Computed values

As measured, ZnSe (F-43m) has a band gap of 2.67 eV (300 K, direct). GW (G₀W₀@PBE) predicts that sphalerite ZnSe has a computed smallest valence-to-conduction band gap at the same k-point of 2.601 eV.
In the lab, unstrained H2O (ice, P63/mmc) shows an optical gap of 7.4 eV (ultraviolet absorption edge). LDA gives ice VIII (H2O) (+0.5% equibiaxial strain in (001)) a computed smallest valence-to-conduction band gap at the same k-point of 5.366 eV.
HSE03 predicts that ScInBi2O6 (R3) (+2.25% shear deformation between [0001] and [11-20]) has a computed smallest valence-to-conduction band gap at the same k-point of 4.161 eV.
In the lab, GaP0.6As0.4 (alloy, F-43m) shows a smallest direct gap of 2.16 eV (polycrystal, 1e+17 carriers per cm³, 300 K, electroreflectance). PBE predicts that Ga5P3As2 (R3m) (+2.4% equibiaxial strain in (0001)) has a computed smallest valence-to-conduction band gap at the same k-point of 0.560 eV.